BiLuS3 (space group R3c) by HSE06 → calculated band gap 2.60 eV
Al6WTi (space group P4/mmm) by r2SCAN → bulk modulus 137 GPa
SnAg2Pd5 (space group I4/mmm) by r2SCAN → modulus of rigidity (G) 49 GPa, Young's modulus 132 GPa
Nd4Bi3Te (space group I4/mmm), (001) surface by r2SCAN (remark: on the NdBi side of (001), N next to Nd, H to Bi and Nd) → r2SCAN activation energy for dissociation of adsorbed NH3 1.82 eV, dissociative adsorption barrier of gas-phase NH3 (r2SCAN) 0.87 eV, dissociative chemisorption energy of NH3 with fragments on neighbouring sites at the r²SCAN level 0.65 eV, r2SCAN transition-state energy for NH3 dissociation 0.873 eV
ErSiO (space group R-3m), (01-15) surface plane by r2SCAN → surface energy σ 1.17 J/m²
Sr5Ti5O13 (space group P-1) by r2SCAN → volume 13.1 Å³/atom
monoclinic zirconium(IV) oxide, O self-interstitial by r2SCAN, against HSE06's band edges → donor depth below Ec 4.22 eV, energy of the defect's acceptor level (E_VBM = 0) 2.34 eV, deepest defect level measured from the nearest band edge 2.34 eV
Sc7CoBr12 (space group R-3) by r2SCAN → formation energy -1.69 eV/atom
Cu8Ge (space group I4/mmm), (100) surface by PBEsol → workfunction 4.73 eV
Bi2GaIn (space group I-42d) by r2SCAN+rVV10 → net magnetization 0.00 μB per atom
In11Sb3O24 (space group P1) by r2SCAN → bulk modulus 174 GPa
TaTiSi (space group Fddd), Co at an interstitial site by r2SCAN → Eb of one added Co atom -2.43 eV, lattice volume expansion due to a single cobalt interstitial 10.7 Å³, change in total magnetic moment of the cell on adding one Co atom 0.00 μB
Bi2Si3O9 (space group P6_3/m) by HSE06 → calculated minimum direct band gap 5.27 eV, calculated density 5.45 g/cc, signed distance to the hull of all other phases (positive above) 6 meV/atom
NiCd2TeO6 (space group P2_1/c), (010) surface plane by r2SCAN+rVV10 → semilocal IP 7.13 eV, CBM depth below vacuum (semi-local functional) 5.67 eV
Bi2TeSe5 (space group Cmcm), (100) surface plane by r2SCAN+rVV10 → surface energy σ 0.23 J/m²
Y4Ge3 (space group I-43d), compare: mixture by RPBE → GGA-RPBE atomic volume 25.54 Å³/atom, RPBE enthalpy of formation ΔHf at 0 K -0.873 eV/atom